Cs5RbPtTe2 in Amm2, (031) surface
functional: r2SCAN+rVV10
γ_surf: 0.29 J/m^2